Simulation summary

4H-SiC (P63mc), interstitial C, 4H polytype, charge -1, spin 1/2, about Cs symmetry, nucleus: C with 1 C at 1.43 Å and 2 Si at 1.78 Å, with the most spin by HSE06 -> A(¹³C) principal value (smallest in magnitude) -0.97 MHz, middle principal component of the carbon-13 HFC tensor (ordered by magnitude) -2.25 MHz, ¹³C hyperfine tensor eigenvalue with the largest absolute value 173 MHz, part of the ¹³C hyperfine constant a_iso due to core-electron spin polarization -67.9 MHz